AgAu2Sb [Amm2] by GGA-PBEsol (remark: doubtful) -> DOS within ~0.2 eV of E_F 0.314 states/eV per atom